Calculated properties

6-atom Ni cluster on the bare NiAl(110) surface, lowest-energy isomer identified, without surface reaction | RPBE (remark: the same calculation in r2SCAN+rVV10 missed its lab check) | binding energy per atom against isolated adatoms (positive if bound) 0.34 eV | energy to detach one atom as an isolated adatom 0.56 eV | energy per atom relative to the bulk metal 0.56 eV | binding energy per atom against free atoms (positive if bound) 3.58 eV | energy to split into adsorbed clusters of 3 and 3 atoms 1.03 eV